Simulation summary

Formula & Symmetry & Case & Theory & Remark & Result \\
\hline
TbAl2Si2 & P-3m1 & (10-11) surface plane & r2SCAN+rVV10 & - & E_vac − EF 3.55 eV \\
Ni9SiSb2 & R-3m & - & r2SCAN, from the optical spectrum & - & plasma frequency of the conduction electrons 2.82 eV \\
Ru2Al3 & P-3m1 & - & r²SCAN & - & net magnetic moment μ 0.00 Bohr magnetons per atom \\
Y5W2O12 & C2/m & - & r2SCAN+U & - & formation energy from the elements -3.38 eV atom⁻¹ \\
LiTi3O6 & Cm & - & r²SCAN & the magnetic order is undecided & maximum local magnetic moment 0.29 Bohr magnetons; magnetisation μ0M 0.11 T; spin polarization ratio at the Fermi energy (absolute value) 100 %; min(E_non-FM) − EFM 1 meV per magnetic atom \\
Ba2BiIrO6 & R-3 & - & Meep, on r2SCAN with the gap of HSE06 & - & extinction ratio of the wire grid at 365 nm 4.2 dB; 365 nm transmittance as a wire-grid polarizer 89 % \\
Ti4Rh3 & R-3 & - & r²SCAN & - & formation energy from the elements -0.71 eV atom⁻¹ \\
Sr2Pd2Cd & Immm & - & r²SCAN & - & formation energy from the elements -0.61 eV atom⁻¹ \\
H-LaBO3 & P21/m & - & r²SCAN & - & calculated band gap 4.74 eV \\
AcIn5 & P6/mmm & - & r2SCAN, with independent particles & - & 248 nm k value of the film 2.51; n (film, λ = 248 nm) 0.78 \\
Ho3Al4 & Immm & - & r²SCAN & - & formation energy from the elements -0.49 eV atom⁻¹ \\
Ag2MgSiTe4 & I-42m & (001) surface plane & r²SCAN & - & ionization energy 5.13 eV \\